Calculated properties

compound, space group, functional, result
Sc2VAsO8, Amm2, RS-DDH, calculated smallest direct gap 5.696 eV; median energy of the optical transitions 10.24 eV
monoclinic Tl2H4AsPO8, C2, MACE-MPA-0 (machine-learned potential), shear modulus (Hill average) 8.09 GPa; Young's modulus (Hill average) 21.31 GPa; Poisson's ratio (Hill average) 0.317; longitudinal speed of sound in a polycrystal 2.579 km/s; transverse speed of sound in a polycrystal 1.335 km/s; elastic Debye temperature 181.3 K